We ran r2SCAN+rVV10 on di-sec-butylamine adsorbed on α-cristobalite SiO2(101) with 4.9 single silanols per nm² (coverage 0.61 per nm², intact) (remark: this method missed its lab check) and found that its ΔE_ads (negative means binding) is -1.13 eV.
When Ru(acac)3 adsorbed on amorphous Si3N4 with 4.3 NH2 and 4.3 NH per nm² (molecularly adsorbed at 0.43 per nm²) is calculated with rev-vdW-DF2//r2SCAN+rVV10 (remark: not checked against measurements; one small patch, and a learned potential made the glass; the surface is metastable, as it has a lower form), the ΔE_ads (negative means binding) is -0.93 eV.
We ran rev-vdW-DF2 on trimethyl(pyrrolidino)silane adsorbed on Ru(0001), with a full layer of H in fcc hollows (coverage 0.99 per nm², intact) (remark: not checked against measurements) and found that its ΔE_ads (negative means binding) is -0.71 eV.
When amorphous Al2O3 bearing 7.2 OH per nm², with adsorbed HfCl4 (molecularly adsorbed at 0.90 per nm²) is calculated with r2SCAN+rVV10 (remark: not checked against measurements; one small patch, and a learned potential made the glass; the surface is metastable, as it has a lower form; a bond of the surface opens), the ΔE_ads (negative means binding) is -2.61 eV.
When SiI4 adsorbed on silicon (100)-(2×1) with one OH and one H on every dimer, the OH groups lined up on the same side of the row (molecularly adsorbed at 0.85 per nm²) is calculated with RPBE-D3//r2SCAN+rVV10 (remark: not checked against measurements), the ΔE_ads (negative means binding) is -0.63 eV.
We ran r2SCAN+rVV10//rev-vdW-DF2 on MoF6 adsorbed on C2H5-precovered Mo(110) with 3.6 C2H5 per nm² (A = 1.12 nm²) (remark: the same calculation in rev-vdW-DF2 missed its lab check on clean surfaces; the layer rearranges into a higher form than its reference, and a lower one may exist) and found that its binding energy to the surface (negative if bound) is -3.81 eV.
We ran rev-vdW-DF2//r2SCAN+rVV10 on SiCl4 on fluorinated monoclinic HfO2(-111) with 18.3 F/nm² (molecularly adsorbed at 0.76 per nm²) (remark: not checked against measurements; the surface is metastable, as it has a lower form) and found that its ΔE_ads (negative means binding) is -0.35 eV.
When W(CO)6 on clean Rh(111) (molecularly adsorbed at 1.01 per nm²) is calculated with rev-vdW-DF2 (remark: the same calculation in r2SCAN+rVV10 missed its lab check; at best metastable, as a reacted form is lower in r2SCAN+rVV10), the ΔE_ads (negative means binding) is -0.39 eV.